* ZnSiAs$_2$(110) slab (space group P-42c, #112): r2SCAN+rVV10 γ$_{surf}$ 0.88 J m-2
* β-HfB$_2$O$_5$: HSE net spin moment 0.00 μB/atom